DFT results

Compound  Symmetry  System  Functional  Remark  Result
RhCl(CO) + Si₂H₆ → Rh(SiH₃)₂Cl(CO) (gas phase, oxidative addition)  -  -  ωB97M-V on a saddle from the learned potential OrbMol-v2  not checked against measurements; DFT didn't confirm this saddle  transition-state electronic energy relative to the separated reactants (triplet path, step 2 of 2) -35.8 kJ/mol
cubic indium phosphide (InP)  #216  shear plane (111), shear direction [112̄], remaining stresses zero  r2SCAN  -  relative change in shear-plane spacing at 42% shear strain -2.6 %; relative change in shear-plane spacing at 45.5% shear strain -3.1 %
the gas-phase dissociative ionization e⁻ + In(NHMe) → In + NHMe⁺ (rearranged) + 2 e⁻  -  -  PBE0-D3(BJ)//ωB97X-D3(BJ)  not checked against measurements  reaction threshold energy from thermochemistry at 0 K 8.68 eV
amorphous In-Ga oxide (In:Ga = 3:1)  -  In atom (with a share of the trapped electrons; neighbours O at 2.19, 2.20, 2.27, 2.42 and 2.44 Å; nearest metal In at 2.97 Å; 2.66 Å from the defect) at interstitial H (charge -1; as a hydroxyl; nearest metals In at 2.5 Å, In at 2.7 Å, In at 2.7 Å, In at 2.7 Å and In at 2.8 Å)  HSE06 on r2SCAN geometries  such values missed their lab check, which had only other elements; a learned potential made the glass; it may ionize in a larger cell; metals trap two of the electrons, and in HSE06 such forms are almost never as stable as charge +1  ¹¹⁵In quadrupolar coupling constant C_Q -230 MHz; electric field gradient asymmetry parameter 0.34
chlorine substituting for oxygen in amorphous gallium zinc oxide with Ga:Zn = 1:5  -  O site originally coordinated by two Ga at 1.80 and 1.82 Å and one Zn at 1.96 Å  HSE06 (relaxed in HSE06)  a learned potential made the glass; not checked against measurements; one site in one model; the ion has left its site, so it's more like an interstitial near a neutral vacancy; includes a lasting rearrangement of the glass  (-/+) CTL below the CBM 0.19 eV
benzotriazole adsorbed on bare Ir(111)  -  molecular adsorption, coverage 0.98 nm⁻²  rev-vdW-DF2  -  shortest bond from adsorbate C to surface Ir 2.15 Å
gaseous SiF3(NiPr2)  -  name: (diisopropylamino)trifluorosilane  binary-encounter-Bethe (BEB) theory on Hartree-Fock orbitals with an ωB97M-V threshold  not checked against measurements  electron-impact TICS at 10 eV 0.133 Å²; electron-impact TICS at 12 eV 0.407 Å²; electron-impact TICS at 15 eV 1.29 Å²; electron-impact TICS at 20 eV 4.99 Å²; electron-impact TICS at 30 eV 12.1 Å²; electron-impact TICS at 50 eV 19.0 Å²
interstitial N in a stack of orthorhombic Hf0.5Zr0.5O2 between W(001) electrodes with 6.0 more O per nm²  -  in the electrode's outer plane at interface 1, 7.5×10¹³ per cm²  HSE06  one site in one model; only its sign was checked against measurements  electron injection barrier shift (positive = EWF increase) 0.01 eV
pristine Ru(0001)  -  surface Ru atom (bonded to 9 Ru, and to 2 C of the adsorbate; 0.1 Å above the adsorbate-free surface's top heavy atom; one of 2 alike) beside intact adsorbed HfCp2Me2, surface coverage 0.99 nm⁻²  PBEsol ΔSCF on r2SCAN+rVV10 geometries  its lab check passed, but had no case like this; at best metastable, as a reacted form is lower  Ru 3d5/2 XPS peak position on a Fermi-referenced binding-energy scale calibrated with one measured line 279.69 eV; Ru 3d5/2 relative binding energy (substrate line set to zero) -0.31 eV
Zr-doped InGaZnO₄ (R3m, 25% of Ga sites substituted, 3.1×10²¹ cm⁻³)  -  Ga and Zn on separate crystal planes, periodically arranged neutral dopants, cell fixed to the undoped r2SCAN one, spin-orbit interaction omitted  r2SCAN  not checked against measurements  host-core-aligned shift of the valence band maximum (VBM) with doping -0.141 eV; spectral weight P_Km(k) of the valence band edge state 94 %; proportion of the VBM wavefunction residing on Zr 0.6 %; host-core-aligned shift of the conduction band minimum (CBM) with doping 0.070 eV; conduction-band-edge spectral weight after doping 91 %; percentage contribution of zirconium to the conduction band minimum (CBM) 1.7 %
amorphous Ga2O3  -  O vacancy holding one H (charge 0; as H on metal; the missing O was bonded to 3 Ga; nearest metals Ga at 1.7 Å, Ga at 1.9 Å, Ga at 2.5 Å, Ga at 3.3 Å and Ga at 3.3 Å)  LAK on r2SCAN geometries  not checked against measurements; a learned potential made the glass; this form is never the stable one in HSE06  square root of the second central moment of the full EPR spectrum due to In, Ga and H hyperfine interactions 168.0 mT; root-mean-square width of the entire electron spin resonance spectrum arising from indium, gallium and hydrogen hyperfine interactions (neglecting the nucleus that broadens it most) 15.2 mT; normalized participation ratio of the spin density (~180-atom cell) 0.020
glassy HfO₂  -  one H2 molecule, at one supercell's bottleneck, ringed by 4 Hf and 4 O atoms and centred 1.61 Å from the nearest atom of the empty host, with a closest H–O contact of 1.82 Å  r2SCAN+rVV10  not checked against measurements; a learned potential made the glass; for the intact gas, which may also react with the glass  permeation barrier (highest point on the lowest-barrier path through the glass, relative to the free gas) 1.94 eV; activation energy for diffusion, from the most stable site to the top of the easiest path through the glass 1.83 eV; ZPE correction to the activation energy of permeation 0.22 eV
the gas-phase dissociative ionization e⁻ + SnMeF → SnMe + F⁺ + 2 e⁻  -  -  CCSD(T)//ωB97X-D3(BJ)  not checked against measurements  reaction threshold energy from thermochemistry at 0 K 22.43 eV
the gas-phase dissociation Fe(CO)⁻ → Fe⁻ + CO  -  -  ωB97M-V//ωB97X-D3(BJ)  not checked against measurements; unsure, as CCSD(T) disagrees; spin-contaminated  energy of dissociation at 0 K 0.76 eV
H-capped silicon (100)-(2×1) surface, one H on each atom of the dimers  -  BCl3 adsorbed, A = 1.18 nm² per cell  optB88-vdW//r2SCAN+rVV10  not checked against measurements  adsorption energy of the intact molecule, negative when bound -0.36 eV
gas-phase reaction Al(CH2CHCH2)(N(CH3)2)2 → Al(CH2CHCH)(N(CH3)2) + HN(CH3)2  -  -  transition-state theory on ωB97M(2)//PBE0-D3(BJ) with Lindemann falloff  the same calculation in ωB97M-V missed its lab check on main-group rates; the saddle lies below the separated products  log10 of the first-order rate constant in s⁻¹ at 300 °C under 100 Pa of N₂ -1.9